Simulation summary

(101)-oriented alpha-cristobalite SiO$_{2}$ with 4.9 Q3 Si-OH surface sites per nm², band of the antisymmetric Si-O stretch of O bonded to C and Si (mixed with the O-C stretch of CH3 bonded to O; one mode per cell) at the reacting site after the step O-H* + SiPh(OMe)3 → O-SiPh(OMe)2* + MeOH, 1.6 nm² cell by PBEsol (remark: another conformer than in r2SCAN+rVV10; the product may have lower forms) → average bond length for the stretching mode 1.651 Å
OH-covered monoclinic HfO$_{2}$(-111) (2.3 terminal OH nm⁻², 2.3 bridging OH nm⁻²), band of the Hf-O stretch of OH bonded to Hf (mixed with the torsion of OH bonded to Hf; one mode per cell) at the reacting site before the step O-H* + AlEt3 → O-AlEt2* + C2H6, 1.3 nm² cell by r2SCAN+rVV10 → average bond length for the stretching mode 2.037 Å, Cartesian harmonic force constant k coupling the two atoms along their bond 12.6 eV/Å², portion of the band attributable to the stated motion 69 %